First-principles data

PET-MAD, by classical dynamics predicts that Na₂O₂Zn [#72] (element: Na, temperature: 600, vacancies: 2) (remark: perhaps an upper limit) has a base-10 logarithm of the sodium tracer diffusivity D* (or its upper bound) at 600 K and 2% vacancies on the Na sublattice, by MD using a universal MLIP of -5.81 cm²/s.
PET-OMat, by classical dynamics predicts that NaCaErF6 [P3] (element: Na, temperature: 600, vacancies: 2) (remark: an upper limit) has a base-10 logarithm of the sodium tracer diffusivity D* (or its upper bound) at 600 K and 2% vacancies on the Na sublattice, by MD using a universal MLIP of -5.47 cm²/s and a base-10 logarithm of the sodium ion conductivity (or its upper limit) at 600 K with 2% vacancies on the sodium sublattice from molecular dynamics using a universal machine-learning potential of -0.52 S/cm.
PET-MAD, by classical dynamics gives Na4WO5 [P-1] (element: Na, temperature: 600, vacancies: 2) (remark: an upper limit) a base-10 logarithm of the sodium tracer diffusivity D* (or its upper bound) at 600 K and 2% vacancies on the Na sublattice, by MD using a universal MLIP of -7.99 cm²/s and a base-10 logarithm of the sodium ion conductivity (or its upper limit) at 600 K with 2% vacancies on the sodium sublattice from molecular dynamics using a universal machine-learning potential of -3.00 S/cm.